Calculated properties

Calculations on two H at a single O vacancy site in In<sub>2</sub>O<sub>3</sub> in the amorphous phase (7 potential electron traps sampled, Fermi level at the conduction band bottom) with HISS (remark: a learned potential made the glass; not checked against measurements) yield a percentage of sites whose stable charge state is +2 of 100 %.